Y<sub>4</sub>AsBi<sub>3</sub> (Cmmm) by DFT-PBEsol => D(E) averaged from about 0.4 eV below to about 0.4 eV above E<sub>F</sub> 0.191 states/eV per atom, G<sub>VRH</sub> 36.75 GPa, E<sub>Hill</sub> 92.68 GPa, highest zone-center phonon frequency of the computed cell 185.8 1/cm, Poisson's ratio (Voigt–Reuss–Hill average) 0.261, longitudinal sound velocity v<sub>l</sub> (polycrystalline) 3.849 km/s
Pt<sub>6</sub>SnPb<sub>5</sub> (R32), -2.25% biaxial strain in the (0001) plane by r2SCAN+SOC => D(E) averaged from about 0.4 eV below to about 0.4 eV above E<sub>F</sub> 0.435 states/eV per atom, energy difference ΔE with respect to the unstrained lattice 14.67 meV/atom, average in-plane normal stress (+ tensile, − compressive) -4.838 GPa
Mg<sub>2</sub>Sc<sub>6</sub>FeCo<sub>3</sub> (I4mm) by DFT-r2SCAN => D(E) averaged from about 0.4 eV below to about 0.4 eV above E<sub>F</sub> 0.653 states/eV per atom, spin polarization around the Fermi energy 2.51 %, highest zone-center phonon frequency of the computed cell 276.8 1/cm, maximum local spin moment 1.293 μ_B, mixing energy relative to MgSc<sub>3</sub>Co<sub>2</sub> and MgSc<sub>3</sub>Fe<sub>2</sub> in the P4/mmm structure -0.029 meV/atom
Co<sub>2</sub>PtNiAlSi (I2<sub>1</sub>2<sub>1</sub>2<sub>1</sub>) by HISS => D(E) averaged from about 0.4 eV below to about 0.4 eV above E<sub>F</sub> 0.446 states/eV per atom, mixing energy relative to Co<sub>2</sub>PtNiSi<sub>2</sub> and Co<sub>2</sub>PtNiAl<sub>2</sub> in the P-4m2 structure 212.5 meV/atom
WIr<sub>3</sub>O<sub>8</sub> (R-3) by DFT-PBEsol => D(E) averaged from about 0.4 eV below to about 0.4 eV above E<sub>F</sub> 0.328 states/eV per atom, G<sub>VRH</sub> 148.8 GPa, E<sub>Hill</sub> 387.1 GPa, second-order elastic constant C<sub>11</sub> 538.1 GPa, second-order elastic constant C<sub>12</sub> 203.4 GPa, second-order elastic constant C<sub>13</sub> 243.4 GPa
τ-manganese aluminum (P4/mmm) by optB88-vdW => D(E) averaged from about 0.4 eV below to about 0.4 eV above E<sub>F</sub> 0.627 states/eV per atom, spin polarization around the Fermi energy -33.25 %, maximum local spin moment 2.357 μ_B; vs observed: MnAl (τ, P4/mmm): ordered moment = 1.94 μB (for Mn)
W2ReS5Te (Cm) by rVV10 => D(E) averaged from about 0.4 eV below to about 0.4 eV above E<sub>F</sub> 0.350 states/eV per atom, G<sub>VRH</sub> 26.33 GPa, E<sub>Hill</sub> 66.64 GPa, highest zone-center phonon frequency of the computed cell 384.8 1/cm, Poisson's ratio (Voigt–Reuss–Hill average) 0.266
LiPt<sub>2</sub>Au<sub>9</sub> (P-3m1) by DFT (LDA) => D(E) averaged from about 0.4 eV below to about 0.4 eV above E<sub>F</sub> 0.339 states/eV per atom